Computed values

gaseous RhMe(CO)2, name: dicarbonyl(methyl)rhodium | ωB97M-V//ωB97X-D3(BJ) | root-mean-square radius of the extra electron's orbital in the relaxed anion 1.9 Å
amorphous SiO2 with 4.1×10¹⁴ OH/cm², reaction [C4H12NSi]* + Ru(C6H6)(chd) → [C4H12NSi]Ru(C6H6)* + chd (Ru(C6H6)(chd) = (benzene)(1,3-cyclohexadiene)ruthenium) at a full inhibitor layer of bis(dimethylamino)dimethylsilane (bound by SiMe2(NMe2)2 + H* → SiC4H12N* + C2H7N; 2.1 per nm²), in-plane cell area 1.45 nm² | r2SCAN+rVV10 (remark: not checked against measurements; from a constrained structure, not a true saddle; one patch of a glass that a learned potential made; the slab has a lower form; the true top may be higher) | transition-state energy (relative to the separated reactants) 2.51 eV | activation barrier (from the adsorbed state) 3.27 eV
monoclinic Ga2O3, Os_Ga, lowest formation energy configuration for each q | DD-r2SCAN (remark: not checked against measurements) | relaxation volume (charge +1, Fermi level at the valence band top) 3.5 Å³ | relaxation volume (charge +1, Fermi level at the conduction band bottom) 10.7 Å³
dissociation of adsorbed SiICH3 into SiCH3* and I* on Si-terminated t-MoSi2(112) (tetragonal) | harmonic transition-state theory on rev-vdW-DF2 (remark: this method missed its lab check on barriers; the saddle is mainly another motion than the bond's breaking) | log10 of the forward rate constant in s⁻¹ (200 °C) 11.1 | log10 of the forward rate constant in s⁻¹ (300 °C) 11.4 | log10 of the forward rate constant in s⁻¹ (400 °C) 11.5
gas-phase dissociation Hf(OiPr)2 → Hf(OiPr) + OiPr | r2SCAN-D4//ωB97X-D3(BJ) (remark: not checked against measurements) | bond dissociation energy at 0 K 4.93 eV
tungstenite (WS2) (P63/mmc, #194), Cl_i | DFT-HSE06 (remark: a lower state may be missing; this method missed its lab check) | transition level above valence band (+1/-1) 0.36 eV | transition level below conduction band (+1/-1) 1.23 eV
HNEt2 adsorbed on bare Ru(0001), intact molecule, surface coverage 0.99 nm^-2 | r2SCAN+rVV10 | net Bader charge on the adsorbate 0.09 e | work function change on adsorption -1.32 eV
amorphous InGaZnO4 quenched at 3 K/ps, O atom (bonded to 3 In; 2.48 Å from the defect) at interstitial H (charge -1; as H on metal; nearest metals Zn at 1.6 Å, Zn at 1.9 Å, In at 2.5 Å, Zn at 2.7 Å and In at 2.8 Å) | DFT-r2SCAN (remark: such values missed their lab check; a learned potential made the glass; usually not the lowest form at this charge; includes a lasting rearrangement of the glass) | quadrupole coupling C_Q of ¹⁷O 5.08 MHz | field-gradient asymmetry η 0.38
a 3-atom Rh cluster on bare MgO(100), unreacted with the surface | r2SCAN+rVV10 (remark: this method missed its lab check) | energy of the heaped or upright form less the flat-lying form -0.07 eV
hydroxylated monoclinic HfO2(-111), with 2.3 terminal OH and 2.3 bridging OH per nm², Hf atom (in C6H16HfN2; bonded to 2 N, and to 3 O of the surface) of the adsorbed product of the step O-H* + O-Hf(NEtMe)3* → (O)2Hf(NEtMe)2* + HNEtMe (earlier: Hf(NEtMe)4 binds at O-H and loses NEtMe as HNEtMe), coverage 0.76 per nm² | HSE06 ΔSCF on r2SCAN+rVV10 geometries (remark: not checked against measurements; the product may have lower forms; less sure for a transition metal in a compound) | core-level Hf 4f7/2 binding-energy shift (relative to Hf bonded to 4 N in gaseous Hf(NEtMe)4) 0.42 eV
amorphous 4:1:1 indium-gallium-zinc oxide, O atom (bonded to 4 In; 3.88 Å from the defect) at interstitial H (charge -1; as a hydroxyl; nearest metals Ga at 2.5 Å, Zn at 2.7 Å, In at 2.7 Å, Zn at 3.1 Å and In at 3.2 Å) | HSE06 on r2SCAN geometries (remark: such values missed their lab check; a learned potential made the glass; it may ionize in a larger cell; metals trap two of the electrons, and in HSE06 such forms are almost never as stable as charge +1) | quadrupole coupling C_Q of ¹⁷O 3.17 MHz
diamond cubic Si (Fd-3m), interstitial Be, net spin 0 μB at charge +2 and 1 μB at charge +1 | DD-r2SCAN (remark: such values missed their lab check) | relaxation energy (charge +2, from the geometry of charge +1) 0.11 eV | relaxation energy (charge +1, from the geometry of charge +2) 0.04 eV
Al3Sc (Pm-3m), Ge on Sc's site at the coherent twin boundary on (111), a mirror twin | r2SCAN (VASP) (remark: not checked against measurements; the reference site may not be converged) | segregation energy (on the site nearest the fault plane, negative if bound) -0.169 eV | change in the fault energy per 1% of sites (of the Sc sites, estimated for a dilute random solution) -2.8 mJ/m²
gas-phase dissociative electron attachment e⁻ + ZnH(OiPr) → Zn(OiPr)⁻ + H | B2GP-PLYP-D3(BJ)//ωB97X-D3(BJ) (remark: not checked against measurements) | thermochemical threshold energy at 0 K 1.68 eV
amorphous 1:1:2 indium-gallium-zinc oxide, Zn atom (bonded to 5 O; 3.33 Å from the defect) at interstitial H (charge +1; as a hydroxyl; nearest metals In at 2.5 Å, In at 2.6 Å, Zn at 2.7 Å, In at 2.8 Å and Zn at 2.8 Å) | DFT-r2SCAN (remark: such values missed their lab check; a learned potential made the glass) | quadrupole coupling C_Q of ⁶⁷Zn -5.6 MHz | field-gradient asymmetry η 0.79
Si0.5Ge0.5(100)-2×1 with one H per dimer atom, post-replacement of 6.5 H/nm² with I, 1.23 nm² slab cell | r2SCAN+rVV10 (remark: one random arrangement of the alloy) | mean Bader charge (added I bonded to 1 Ge) -0.29 e | mean I-Ge bond length (added I bonded to 1 Ge) 2.539 Å
wurtzite ZnO alloyed with Mg at 50% of the cation sites, biaxially strained (-1%) (0001) film, single Zn24Mg24O48 SQS, coherent polarization reversal through the layered hexagonal phase | DFT-r2SCAN | spontaneous polarization (half the charge switched along c) 85.0 μC/cm²
free pair of neutral sodium and strontium atoms, energetically most favorable electronic state identified | scalar-relativistic r2SCAN | energy of the next electron configuration found above the lowest (1.8 Å apart) 0.35 eV | energy of the next electron configuration found above the lowest (2 Å apart) 0.36 eV | energy of the next electron configuration found above the lowest (2.2 Å apart) 0.28 eV | energy of the next electron configuration found above the lowest (2.4 Å apart) 0.12 eV | energy of the next electron configuration found above the lowest (2.6 Å apart) 0.07 eV | energy of the next electron configuration found above the lowest (2.8 Å apart) 0.25 eV
Cu on Ti's site in amorphous Ti38B25N37, mean over sites | RPBE on r2SCAN geometries (remark: not checked against measurements; a learned potential made the glass) | substitution energy (against bulk Cu and bulk Ti) 2.84 eV
missing oxygen atom in amorphous In-Ga-Zn oxide with In, Ga and Zn in the atomic ratio 3:1:2, model 5 (168 atoms/cell), Fermi level at EC, reservoir ½O2 | HISS (remark: a learned potential made the glass; not checked against measurements; the highest saddle's energy is only estimated) | lowest formation energy plus long-range migration barrier (charge +2) 4.15 eV
4H-SiC (P63mc, #186), Se_C, lowest formation energy configuration for each q | DFT-r2SCAN (remark: not checked against measurements) | lowest principal value of the elastic dipole (positive if it expands the crystal) (charge +1, Fermi level at the valence band top) 16.3 eV | middle principal value of the elastic dipole (positive if it expands the crystal) (charge +1, Fermi level at the valence band top) 21.3 eV | highest principal value of the elastic dipole (positive if it expands the crystal) (charge +1, Fermi level at the valence band top) 22.6 eV
the gas-phase dissociative ionization e⁻ + RhH(CO)2 → RhH(CO)⁺ + CO + 2 e⁻ | PBE0-D3(BJ)//ωB97X-D3(BJ) (remark: not checked against measurements) | thermochemical threshold energy at 0 K 9.87 eV
formation of AlH2* and N(CH3)2* from AlH2(N(CH3)2)* on the (110)-oriented Mo surface | rev-vdW-DF2 | Al-N distance in the transition state (breaking bond) 2.46 Å | magnitude of the transition state's imaginary frequency (rigid slab) 185 cm-1 | net Bader charge on the adsorbate in the transition state -0.32 e | zero-point correction to the forward barrier -0.04 eV
clean Cu(111) surface, reaction [C5H7O2]* + Ta(NMe2)5 → NMe2* + [C5H7O2]Ta(NMe2)4* (Ta(NMe2)5 = pentakis(dimethylamido)tantalum) at a full inhibitor layer of acetylacetone (enol) (bound by Hacac → C5H7O2* + ½ H2; 2.7 per nm²), less one molecule per cell,, in-plane cell area 1.48 nm² | rev-vdW-DF2//r2SCAN+rVV10 (remark: not checked against measurements; a product has no bond to the surface, and might desorb) | reaction energy (from the separated reactants to the adsorbed products) -1.69 eV
WF3 adsorbed on W(110) | r2SCAN+rVV10//rev-vdW-DF2 (remark: the same calculation in rev-vdW-DF2 missed its lab check on binding energies) | harmonic free energy of adsorption at 10 Pa (200 °C) -4.16 eV | harmonic free energy of adsorption at 10 Pa (300 °C) -3.88 eV | harmonic free energy of adsorption at 10 Pa (400 °C) -3.59 eV
H:GaP(001)-2×2, reaction CH3(g) + H* → CH4(g) (abstraction by a radical) at a surface P atom, one H per dimer, 1.18 nm² cell | r2SCAN+rVV10 (remark: this method missed its lab check on barriers; no saddle was found) | activation barrier (from the start of the path) 0.00 eV | overall barrier (largest rise from any state to a later one, desorption included) 0.16 eV
orthorhombic BaAl2Si2 (Pnma, #62), geometry optimized at the r²SCAN level, axis convention b < a < c | DFT-HSE06 (remark: its Fermi surface is small, so slight doping could change this greatly) | product ρλ of resistivity and mean free path (constant mean free path, along a) 360 ×10⁻¹⁶ Ω m² | product ρλ of resistivity and mean free path (constant mean free path, along b) 173 ×10⁻¹⁶ Ω m² | product ρλ of resistivity and mean free path (constant mean free path, along c) 725 ×10⁻¹⁶ Ω m² | product ρλ of resistivity and mean free path (constant mean free path, from the conductivity's mean over directions) 302 ×10⁻¹⁶ Ω m²
H-covered AlN(0001)-(2×2) surface with N adatoms, reaction NH2(g) + H* → NH3(g) (abstraction by a radical) at a surface N adatom, in-plane supercell area 1.00 nm² | ωB97M-V//r2SCAN+rVV10 (remark: r2SCAN+rVV10 missed its lab check on barriers; no saddle was found; the barrier may be largely the molecule's release from another site; the surface has already gained unpaired spins) | activation barrier (from the adsorbed state) 2.17 eV
missing O atom near the interface of an Al2O3 film on Si(001), 0.2 Å into the amorphous Al2O3 from interface 1, the upper (001) face of Si against Al2O3, at a site bonded to 1 Al + 2 Si, Fermi level at the VBM of Si, against O2 molecules | DFT-HSE06 (remark: one site in one model; not checked against measurements) | formation energy (charge 0) 4.40 eV
CaF2-type NiSi2, In_Ni | RPBE (remark: not checked against measurements) | isotropic principal value of the elastic dipole (positive if it expands the crystal) 23.5 eV
MoOBr4 adsorbed on Si-terminated Mo3Si(110) | detailed balance with unit sticking on r2SCAN+rVV10//rev-vdW-DF2 (remark: the same calculation in rev-vdW-DF2 missed its lab check on binding energies) | log10 of the desorption rate constant in s⁻¹ (200 °C) -23.8 | log10 of the desorption rate constant in s⁻¹ (300 °C) -16.5 | log10 of the desorption rate constant in s⁻¹ (400 °C) -11.5
β-Si3N4, Nb_Si, total magnetic moment 2 μB for q = -1 and 1 μB for q = -2 | DD-r2SCAN + one-dimensional multiphonon theory with HSE06 coupling (remark: such values missed their lab check badly, and real capture can be far faster) | direct multiphonon capture cross-section at 300 K (electron capture at charge -1) 3.9e-17 cm²